Computed values

DFT-PBE gives P substituting for S (site 2 of 3) in NbWS3Te (space group P3m1) (1 in 12) (remark: doubtful: it includes the strain energy of another functional's geometry) a substitution energy E$_{sub}$ of 1.4 eV.

PET-OMAD-S (machine-learned potential) predicts that Ti$_{2}$VMoN$_{2}$ (space group Imm2) (remark: without LO-TO splitting) has a highest-frequency Γ mode without LO–TO splitting of 692 cm-1.

WC gives NiCu$_{2}$ (space group Fm$\bar{3}$m) (remark: doubtful: it includes the strain energy of another functional's geometry) a formation energy from the elements of 0.5 eV/atom.

DFT-PBEsol gives ScInAlGaO$_{6}$ (space group R3) a c$_{44}$ of 82.35 GPa, a maximum zone-centre vibrational frequency of the computational cell of 662.2 cm-1, a mixing enthalpy with respect to R3 ScInGa$_{2}$O$_{6}$ and R3 ScInAl$_{2}$O$_{6}$ of 3.680 meV atom⁻¹, a Poisson's ratio ν$_{H}$ in the Hill approximation of 0.313, a polycrystalline longitudinal sound velocity of 7.544 km s⁻¹ and a speed of sound (shear waves, polycrystal) of 3.938 km s⁻¹.